Calculations on a neutral copper-site vacancy (V_Cu) (next to 6 In and 3 Sc) in InCuSc in No. 157 (27-atom host supercell, chemical potentials taken from the elemental phases) with r²SCAN yield an E_f of 0.35 eV. Calculations on neutral oxygen in an interstitial position (O_i) in SnPd14Zr in No. 123 (32-atom host supercell, chemical potentials taken from the elemental phases) with GGA-PBEsol yield an E_f of 0.11 eV. Calculations on a neutral hafnium-site vacancy (V_Hf) in HfPbK2Se4 in No. 10 (32-atom host supercell, chemical potentials taken from the elemental phases) with r2SCAN+rVV10 yield an E_f of 6.79 eV. Calculations on a neutral sulfur-site vacancy (V_S) (site 2 of 4) in ordered Cd0.875Hg0.125S0.5Se0.5 in No. 1 (32-atom host supercell, chemical potentials taken from the elemental phases) with GGA-PBEsol yield an E_f of 2.14 eV. With r2SCAN+rVV10, we obtain for a neutral aluminum-site vacancy (V_Al) (site 3 of 6) in Al3PSb2 in No. 156 (36-atom host supercell, chemical potentials taken from the elemental phases) an E_f of 2.90 eV. With HSE, we obtain for neutral interstitial nickel (Ni_i) in NiZrSi in No. 62 (24-atom host supercell, chemical potentials taken from the elemental phases) (remark: doubtful: it includes the strain energy of another functional's geometry) an E_f of 2.19 eV. With r²SCAN, we obtain for a neutral manganese-site vacancy (V_Mn) in MnCuSeTe in No. 8 (32-atom host supercell, chemical potentials taken from the elemental phases) an E_f of 2.84 eV. Calculations on a neutral lithium-site vacancy (V_Li) in lithium strontium orthosilicate in No. 121 (32-atom host supercell, chemical potentials taken from the elemental phases) with MACE-MPA-0+D3(BJ) (machine-learned potential) yield an E_f of 3.34 eV. Calculations on a neutral Mg vacancy (next to 4 Ag and 4 Mg) in Mg2LaAg in F-43m (64-atom cell, from the pure elements) with PET-MAD-S 1.6 (machine-learned potential) yield an E_f of 0.77 eV. Calculations on a neutral Ir-on-In antisite in IrInO4 in I41md (24-atom cell, from the pure elements) with vdW-DF-cx yield an E_f of 1.02 eV. Calculations on a neutral O vacancy (next to 1 Fe and 1 Mn) in Sr2MnFeO6 in P4/mmm (40-atom cell, from the pure elements) with OFR2 (remark: doubtful: it includes the strain energy of another functional's geometry) yield an E_f of 1.98 eV. Calculations on a neutral Al vacancy in Zr2VAl3 in R-3m (24-atom cell, from the pure elements) with GGA-PBEsol yield an E_f of 2.74 eV.